Computed values

formula & space group & case & functional & 1D u$_{rms}$(Cu) at 298 K (r2SCAN) [Å] \\
\hline
CsCuS & Cmcm & element: Cu & r2SCAN, harmonic & 0.155 \\